Calculated properties

With r²SCAN, we obtain for LaLuO3 [P3m1] a volume of 14.6 Å³/atom.